DFT results

We ran r²SCAN on AlSiTe3 [P-31m] and found that its r²SCAN energy gap without spin-orbit interaction is 1.42 eV.